MgTiRh4Zn2 (P4/mmm); r²SCAN; V/N: 13.9 Å3/atom
SrAu6In4 (P-6); r²SCAN; V/N: 22.1 Å3/atom
Pt2PdSb (P4/mmm); r²SCAN; V/N: 16.5 Å3/atom
Zr4IrAl (I422); r²SCAN; V/N: 20.3 Å3/atom